DFT results

PBE0-D3(BJ)//ωB97X-D3(BJ) run on gaseous Hf(OH), name: hydroxohafnium (remark: not checked against measurements) finished: IE_v = 6.55 eV, adiabatic IP = 6.43 eV